First-principles data

Al(CH$_3$)$_3$ adsorbed on the Al-terminated Ni$_2$Al$_3$(10-11) surface; optB88-vdW//rev-vdW-DF2 (remark: the same calculation in rev-vdW-DF2 missed its lab check on binding energies; some starts fell apart, so it may be short-lived); harmonic free energy of adsorption at 10 Pa (200 °C) 0.17 eV; harmonic free energy of adsorption at 10 Pa (300 °C) 0.44 eV; harmonic free energy of adsorption at 10 Pa (400 °C) 0.70 eV
CpH adsorbed on Al/Cu-terminated θ-CuAl2(101); optB88-vdW//rev-vdW-DF2 (remark: the same calculation in rev-vdW-DF2 missed its lab check on binding energies); harmonic free energy of adsorption at 10 Pa (200 °C) 0.68 eV; harmonic free energy of adsorption at 10 Pa (300 °C) 0.95 eV; harmonic free energy of adsorption at 10 Pa (400 °C) 1.23 eV
Al(hfac)(CH3)2 adsorbed on Rh(100), hfac: hexafluoroacetylacetonate; rev-vdW-DF2 (remark: this method missed its lab check on binding energies); harmonic free energy of adsorption at 10 Pa (200 °C) -1.12 eV; harmonic free energy of adsorption at 10 Pa (300 °C) -0.77 eV; harmonic free energy of adsorption at 10 Pa (400 °C) -0.43 eV
C$_2$H$_4$ adsorbed on the Al-terminated NiAl(100) surface; RPBE//rev-vdW-DF2 (remark: the same calculation in rev-vdW-DF2 missed its lab check on binding energies); harmonic free energy of adsorption at 10 Pa (200 °C) -0.06 eV; harmonic free energy of adsorption at 10 Pa (300 °C) 0.19 eV; harmonic free energy of adsorption at 10 Pa (400 °C) 0.43 eV
CH$_3$ adsorbate on Al/Cu-terminated η2-CuAl(001) slab (axes b < c < a); RPBE//rev-vdW-DF2 (remark: the same calculation in rev-vdW-DF2 missed its lab check on binding energies); harmonic free energy of adsorption at 10 Pa (200 °C) -0.92 eV; harmonic free energy of adsorption at 10 Pa (300 °C) -0.69 eV; harmonic free energy of adsorption at 10 Pa (400 °C) -0.47 eV